DFT results

unsupported 6-cation-layer Hf0.5Zr0.5O2 (111) slab cleaved from the monoclinic P21/c phase, Hf and Zr in alternate planes, bare, doped with 1 Ti for Hf per 49 Å² cell, dopants in the outermost cation layer by r²SCAN+rVV10 (remark: not checked against measurements) -> solution energy relative to rutile TiO2 and monoclinic HfO2 -0.038 eV per Ti, change in the vacuum level difference across the slab relative to the undoped slab (surface closer to the dopants minus surface farther away) 0.25 eV
a free-standing (-111) film of 6 cation layers cut from monoclinic (P21/c) ZrO2, with 2 H2O taken up on each face, doped with 1 Ti for Zr per 44 Å² cell, dopants in the outermost cation layer by PBEsol on r²SCAN+rVV10 geometries (remark: not checked against measurements) -> solution energy relative to rutile TiO2 and monoclinic ZrO2 0.213 eV per Ti